First-principles data

Formula & Symmetry & Case & Method & Result & experimental value \\
\hline
CsLuSeTe & R3m & - & PBE0 & theoretical minimum direct band gap 3.264 eV & - \\
CsAlTe$_{2}$ & I4/mcm, tetragonal & - & WC & theoretical energy band gap 1.94 eV & - \\
NiAg$_{2}$In & I4/mmm, tetragonal & lattice parameters set to AuAg$_{2}$In values & DFT-HSE06 & net magnetic moment μ 0.23 μ_B/atom & - \\
FePd$_{3}$ & P4/mmm, tetragonal & - & DFT-PBEsol & net magnetic moment μ 0.00 μ_B/atom & FePd3 (Cu3Au type, Pm-3m): saturation moment per atom 1 μB (approximate value) \\